Calculated properties

crystal, space group, case, theory, remark, result
RuCo2PtAl4, R-3m, -, r2SCAN meta-GGA, -, formation energy -0.7 eV atom⁻¹
Sn2PbGe2STe4, P1, -, r2SCAN meta-GGA, -, ρ 6.068 g cm⁻³; mean distance to the closest neighbouring atom 2.773 angstrom; cell length a 4.523 angstrom; lattice parameter b 6.389 angstrom; c lattice constant 11.32 angstrom; average Ge nearest-neighbor distance 2.403 angstrom
In3PAs2(10-10), P-3m1, 3.4 Å slab, r2SCAN meta-GGA, -, WF 4.5 eV
Ca2Ir2Al, Immm, -, DFT (PBEsol), -, D(E) averaged from about 0.4 eV below to about 0.4 eV above E_F 0.478 states/eV per atom
WRh(100), Pmma, 13.2 Å slab, r²SCAN+rVV10, -, D(E) averaged from about 0.2 eV below to about 0.2 eV above E_F 0.710 states/eV per atom
Rb2CdSnCl6, R-3, "Ba_Rb, 1-in-8 replacement", r2SCAN meta-GGA, doubtful, substitution energy -0.7 eV
Ti6PtTe2, P-62m, "neutral Pt_Te, pure-element reservoirs, 27-atom supercell", DFT (PBEsol), -, ΔE_f 0.0 eV
P2S3, P2_1/c, -, PBE0-1/3, -, calculated bandgap 4.6 eV
LaIr2B2C(100), I4/mmm, 3.8 Å slab, r2SCAN meta-GGA, -, mean distance to the closest neighbouring atom 1.870 angstrom; film thickness t from the outermost nuclear positions 1.832 angstrom; shortest interatomic distance 1.483 angstrom
LaPd6Cu6, C2/m, "neutral Pd vacancy (site 2 of 3), 26-atom cell, from the pure elements", r2SCAN meta-GGA, -, ΔE_f 1.5 eV
SrPtAl3, Fmm2, -, OFR2, -, V/N 20 Å³ per atom
Mg2CdZnO4, P4/mmm, "neutral V_Cd, pure-element reservoirs, 32-atom supercell", DFT-LDA, doubtful: it includes the strain energy of another functional's geometry, ΔE_f 3.8 eV
Mg4Bi3, I-43d, "neutral V_Mg, 28-atom cell, Bi-rich growth conditions", DFT-LDA, doubtful: it includes the strain energy of another functional's geometry, ΔE_f 0.9 eV
Sr3SSe2(11-20), P-3m1, 8.7 Å slab, r²SCAN+D3(BJ)-ATM, -, calculated direct band gap 2.553 eV
Ge3Si3C2, Pmm2, "neutral V_Si (site 1 of 3), pure-element reservoirs, 32-atom supercell", MACE-MPA-0 (machine-learned potential), doubtful: it relaxed to a cell whose proportions differ from the given one's by over 8%, ΔE_f 0.1 eV
RuCoNi2Al4, P4/mmm, "Ir substituting for Ru, 1 in 4", r2SCAN meta-GGA, doubtful: it includes the strain energy of another functional's geometry, substitution energy -0.4 eV
HfSnGe2O8, C2/m, "neutral V_O (next to 2 Ge and 1 Sn), pure-element reservoirs, 36-atom supercell", HSE06 hybrid DFT, -, ΔE_f 4.0 eV
Hf2GeN, P6_3/mmc, -, DFT (PBEsol), -, V/N 15 Å³ per atom
ZrCuAl2, P4/mmm, "neutral V_Cu, 32-atom simulation cell", r2SCAN meta-GGA, -, D(E) averaged from about 0.4 eV below to about 0.4 eV above E_F 0.400 states/eV per atom
MgSc6SnN8, P-42m, "neutral N vacancy (next to 3 Sc and 1 Sn), 32-atom cell, from the pure elements", MACE-MPA-0 (machine-learned potential), -, ΔE_f 2.2 eV
Ti2HfMoC4(010), C2/m, 6.2 Å slab, r2SCAN meta-GGA, -, E_surf 3.3 J/m^2
Sr2AuAg3Al4, C222, "Sn_Al (site 2 of 3), 1-in-12 replacement", mBEEF, doubtful: it includes the strain energy of another functional's geometry, substitution energy -0.3 eV
TiMoCN, P-3m1, "Sn_Ti (next to 6 N), 1-in-8 replacement", r2SCAN meta-GGA, -, substitution energy 6.3 eV
Cs2PdHgCl6(100), I4/mmm, 11.1 Å slab, r2SCAN meta-GGA, -, EA 5.0 eV
BeZn4Se3Te2, Imm2, -, PET-OMAD-S+D3(BJ) (machine-learned potential), -, K_0 65 GPa
Mg12RhIn3, P4/mmm, "Ga_In (site 2 of 2), 1-in-6 replacement", optPBE-vdW, -, D(E) averaged from about 0.4 eV below to about 0.4 eV above E_F 0.438 states/eV per atom
Rb2VF2Cl4, C2/m, "O substituting for Cl (site 1 of 2), 1 in 16", r2SCAN meta-GGA, -, cell length a 9.140 angstrom; lattice parameter b 10.07 angstrom; c lattice constant 6.679 angstrom; average nearest-neighbor distance at the doped site 1.588 angstrom; relative change in mean atomic volume -0.981 %
PuPd2Si2, I4/mmm, "(100) surface, 6.1 Å film", PBEsol+SOC, not the ground state, E_surf 1.7 J/m^2
Bi3Sb2Te2, C2/m, -, PET-MAD-S 1.6 (machine-learned potential), -, formation energy -0.1 eV atom⁻¹
Cu2HfSe3, C2/m, -, HSE06 hybrid DFT, -, calculated direct band gap 1.552 eV
SrCaN4, C2, "Ba_Ca, dopant: Ba, 25%", M11-L, -, D(E) averaged from about 0.4 eV below to about 0.4 eV above E_F 0.502 states/eV per atom
NiCu2Al2(010), Cm, 3.5 Å slab, HSE06 hybrid DFT, doubtful: it includes the strain energy of another functional's geometry, E_surf 1.6 J/m^2